DFT results

compound & case & functional & remark & result \\
\hline
clean ruthenium (0001) surface & inhibitor layer of isopropanol (bound by iPrOH → C3H7O* + ½ H2), 1.57 nm² of surface per supercell & r2SCAN+rVV10 & this method missed its lab check on layers' densities and losses & saturation uptake per unit area, until sites run out or further molecules gain over 0.8 eV less than the first 3.8 molecules per nm² \\
OH-terminated amorphous SiO$_{2}$ (4.1 OH nm⁻²) & inhibitor layer of acetylacetone (enol) (bound by Hacac → C5H7O2* + H*, opening a bond of the surface), 1.45 nm² of surface per supercell & HSE06-D3(BJ)//r2SCAN+rVV10 & r2SCAN+rVV10 missed its lab check on layers' densities and losses; one more molecule would fit; one patch of a glass that a learned potential made; the slab has a lower form; this layer may not form & saturation uptake per unit area, until sites run out or further molecules gain over 0.7 eV less than the first 0.7 molecules per nm² \\
clean tungsten (110) surface & inhibitor layer of dichlorodimethylsilane (bound by SiMe2Cl2 → SiC2H6* + 2 Cl*), 1.48 nm² of surface per supercell & rev-vdW-DF2//r2SCAN+rVV10 & r2SCAN+rVV10 missed its lab check on layers' densities and losses; its electronic state is in doubt & saturation uptake per unit area, until sites run out or further molecules gain over 0.7 eV less than the first 2.0 molecules per nm² \\
clean molybdenum (110) surface & inhibitor layer of benzenethiol (bound by PhSH → C6H5* + S* + ½ H2), 1.54 nm² of surface per supercell & optB88-vdW//r2SCAN+rVV10 & r2SCAN+rVV10 missed its lab check on layers' densities and losses; the first product reacted further; this form may be reached only by further steps & saturation uptake per unit area, until sites run out or further molecules gain over 2.0 eV less than the first 2.0 molecules per nm² \\
clean copper (111) surface & inhibitor layer of pyridine (bound by pyridine → C5H4N* + ½ H2), 1.48 nm² of surface per supercell & RPBE//r2SCAN+rVV10 & r2SCAN+rVV10 missed its lab check on layers' densities and losses; the full layer is unfavourable at 200 °C and 100 Pa & saturation uptake per unit area, until sites run out or further molecules gain over 0.5 eV less than the first 3.4 molecules per nm² \\
pristine TiN(100) & inhibitor layer of butanoic acid (bound by nPrCOOH → C4H7O2* + ½ H2), 1.78 nm² of surface per supercell & rev-vdW-DF2//r2SCAN+rVV10 & r2SCAN+rVV10 missed its lab check on layers' densities and losses; its electronic state is in doubt & saturation uptake per unit area, until sites run out or further molecules gain over 1.6 eV less than the first 5.6 molecules per nm² \\
OH-terminated amorphous HfO$_{2}$ (6.7 OH nm⁻²) & inhibitor layer of aniline (bound by aniline + OH* → C6H6N* + H2O), 1.19 nm² of surface per supercell & rev-vdW-DF2//r2SCAN+rVV10 & r2SCAN+rVV10 missed its lab check on layers' densities and losses; one patch of a glass that a learned potential made; the full layer is unfavourable at 200 °C and 100 Pa & saturation uptake per unit area, until sites run out or further molecules gain over 0.6 eV less than the first 4.2 molecules per nm² \\